Simulation summary

At the r2SCAN molecular dynamics level, the recoil ejection of F from the surface of HF-modified monoclinic HfO2(-111) (0.8 HF/nm², starting from the bare surface) (one trajectory with 8.47 eV imparted along the outward normal to F lying 0.81 Å below the uppermost atom and held to the surface by 2 F-Hf bonds, 1.31 nm² surface cell at 0 K) (remark: the fragment may still share charge with the slab where its flight was stopped) shows a F height change z(5.91 fs) − z(0) of 0.54 Å, a F height change z(12.35 fs) − z(0) of 1.07 Å, a F height change z(18.33 fs) − z(0) of 1.52 Å, a F height change z(26.37 fs) − z(0) of 2.05 Å, a F height change z(35.26 fs) − z(0) of 2.57 Å and a F height change z(44.26 fs) − z(0) of 3.05 Å.